First-principles data

Cu3AgGe2S4Te2 (#1) by DFT (r2SCAN) -> mean distance from Cu to its 4 nearest neighbours 2.386 Å
Cu2ZnSiSTe3 (#8) by hybrid DFT (HSE06) -> mean distance from Cu to its 4 nearest neighbours 2.520 Å
Cu2HgGeSe3Te (Cm) by DFT (r2SCAN) -> mean distance from Cu to its 4 nearest neighbours 2.452 Å
Cu2HgGeS3Te (#8) by DFT (r2SCAN) -> mean distance from Cu to its 4 nearest neighbours 2.377 Å
Sc2CuAgSn2S6 (Cm) by hybrid DFT (HSE06) -> mean distance from Cu to its 4 nearest neighbours 2.361 Å, mean distance from Ag to its 4 nearest neighbours 2.707 Å
Ba4CoCuO6 (#12) by DFT (r2SCAN) -> mean distance from Cu to its 4 nearest neighbours 2.211 Å, mean distance from Co to its 4 nearest neighbours 1.846 Å
Sr2ZnCuO4 (#38) by DFT (r2SCAN) -> mean distance from Cu to its 4 nearest neighbours 1.969 Å
Ca2CdCuGa6 (C222) by DFT (r2SCAN) -> mean distance from Cu to its 4 nearest neighbours 2.478 Å
CuInSSe (Cc) by hybrid DFT (HSE06) -> mean distance from Cu to its 4 nearest neighbours 2.401 Å
CuAgCd2Ga2Se6 (#1) by DFT (r2SCAN) -> mean distance from Cu to its 4 nearest neighbours 2.428 Å